First-principles data

Compound  System  Method  Remark  Arrhenius activation energy of the reaction from the adsorbed state at 250 °C [eV]  log10 of the surface reaction rate constant relative to the adsorbed state, k in s⁻¹, T = 250 °C  log10(k_rev/s⁻¹) at 250 °C  log10 γ (γ = reaction probability per collision) at 250 °C
TiN(111), with a full layer of F in the places of the next N  reaction F* + HfCl4 → Cl* + HfFCl3, 0.93 nm² cell, gas at 10 Pa  transition-state theory on optB88-vdW//r²SCAN+rVV10  r2SCAN+rVV10 missed its lab check on sticking probabilities  1.12  1.0  -0.7  -11.2